Computed values

Formula; Symmetry; System; Theory; Remark; Work function [eV]
Nb2Ru6B; Fm-3m; (111) surface, 18.2 Å film; r2SCAN; -; 4.95
tetragonal Ta8Mo; #139; (101) face, 12.3 Å thick film; PBEsol; -; 3.91
hexagonal ScPdP; #189; (10-10) face, 17.0 Å thick film; r2SCAN; -; 2.90
tetragonal SrMnSi; #129; (100) face, 5.9 Å thick film; LDA; -; 3.03
trigonal Fe3Co4Ge2; #164; (0001) face, 7.4 Å thick film; PBEsol; -; 4.19
hexagonal Hf6Si2P; #189; (10-10) face, 18.6 Å thick film; r²SCAN+SOC; -; 3.95
hexagonal MoRuGe; #187; (11-20) face, 4.2 Å thick film; r²SCAN+D3(BJ)+SOC; -; 4.53
hexagonal Ti6CoS2; #189; (10-10) face, 17.3 Å thick film; r2SCAN; doubtful; 3.28
L12 TiAl3; -; (111) face, 11.4 Å thick film; r2SCAN; -; 4.48
tetragonal BaMg2AgGa; #107; (100) face, 4.7 Å thick film; r2SCAN; -; 2.49
monoclinic Ti4Ta4W3; #12; (110) face, 13.4 Å thick film; r²SCAN+SOC; -; 4.35
Ir8Rh; I4/mmm; (100) surface, 8.1 Å film; HSE06; -; 4.69